single Co adatom on 0.25 ML Cl/Co(0001)
functional: RPBE
remark: the adatom is only metastable, as it can enter the surface; the adatom is metastable, as it's lower once it enters or rearranges the surface; the added element's arrangement is assumed
nearest-neighbor Cl distance at the lowest-energy site: 2.20 Å
adsorption height at the most stable site, measured from the clean surface's topmost atom: -0.04 Å
atoms-in-molecules (AIM) charge at the lowest-energy site: 0.53 e
Hirshfeld spin moment (absolute value) of the adsorbed atom at its global-minimum adsorption site: 1.88 μ_B